Computed values

[MACE-MPA-0 (machine-learned potential)] Mg₂NiAg (Fm-3m, cubic): arithmetic mean of the Voigt and Reuss shear moduli = 21.61 GPa, Hill-averaged Young's modulus = 58.70 GPa, elastic stiffness constant C11 = 78.43 GPa, elastic stiffness constant C12 = 63.99 GPa, elastic stiffness constant C44 = 43.18 GPa, Poisson's ratio νH in the Hill approximation = 0.358
[GGA-PBEsol] Ti5Co7 (P-3m1): enthalpy of formation = -0.4 eV per atom